First-principles data

PBEsol on HSE06 geometries gives a scandium–magnesium defect pair (ScAl–MgAl) in AlN (charge 0, spin 1/2, about Cs symmetry, nucleus: Sc with 4 N at 2.04 to 2.05 Å, part of the defect, 4.98 Å from the atom with the most spin) (remark: transition-metal guests' couplings missed their lab check) an isotropic component of the ⁴⁵Sc hyperfine interaction of 12.1 MHz and a (A_∥ − a_iso)/2 for the ⁴⁵Sc nucleus of 3.46 MHz. r2SCAN on HSE06 geometries predicts that a scandium–manganese defect pair (ScGa–MnGa) in GaN (charge +2, spin 1, about Cs symmetry, nucleus: Sc with 4 N at 2.04 to 2.14 Å, part of the defect, 3.18 Å from the atom with the most spin) (remark: transition-metal guests' couplings missed their lab check) has an isotropic component of the ⁴⁵Sc hyperfine interaction of 9.80 MHz and a (A_∥ − a_iso)/2 for the ⁴⁵Sc nucleus of 0.84 MHz. r2SCAN on HSE06 geometries predicts that a vacancy–scandium defect pair (VMg–ScMg) in MgO (charge 0, spin 1/2, about Cs symmetry, nucleus: Sc with 6 O at 2.03 to 2.18 Å, part of the defect, 4.59 Å from the atom with the most spin) (remark: transition-metal guests' couplings missed their lab check; HSE06, which gave the structure, may spread the hole too far) has an isotropic component of the ⁴⁵Sc hyperfine interaction of -0.25 MHz and a (A_∥ − a_iso)/2 for the ⁴⁵Sc nucleus of 0.22 MHz. DFT-HSE06 gives a scandium–carbon defect pair (ScHf–CO) in m-HfO2 (charge +1, spin 1, on the O site with 3 Hf at a mean 2.08 Å, about C1 symmetry, nucleus: Sc with 6 O at 2.06 to 2.19 Å and 1 C at 2.31 Å, part of the defect, 2.31 Å from the atom with the most spin) (remark: transition-metal guests' couplings missed their lab check; the ground state is unsure) an isotropic component of the ⁴⁵Sc hyperfine interaction of 6.03 MHz and a (A_∥ − a_iso)/2 for the ⁴⁵Sc nucleus of 7.43 MHz. DFT-HSE06 gives a vacancy–scandium defect pair (VO–ScHf) in ordered Hf0.5Zr0.5O2 [Pc] (polar orthorhombic phase, Hf and Zr in alternate (001) planes, charge 0, spin 1/2, on the O site with 2 Hf and 1 Zr at a mean 2.11 Å, about C1 symmetry, nucleus: Sc with 6 O at 2.11 to 2.29 Å, part of the defect, 3.91 Å from the atom with the most spin) (remark: transition-metal guests' couplings missed their lab check) an isotropic component of the ⁴⁵Sc hyperfine interaction of 91.1 MHz and a (A_∥ − a_iso)/2 for the ⁴⁵Sc nucleus of 12.4 MHz. DD-PBE0 on HSE06 geometries gives a scandium-on-tin substitution (ScSn) in rutile O2Sn (charge +1, spin 1, about C2v symmetry, nucleus: Sc with 6 O at 2.01 to 2.27 Å, part of the defect, 2.27 Å from the atom with the most spin) (remark: transition-metal guests' couplings missed their lab check) an isotropic component of the ⁴⁵Sc hyperfine interaction of -10.7 MHz and a (A_∥ − a_iso)/2 for the ⁴⁵Sc nucleus of -0.24 MHz.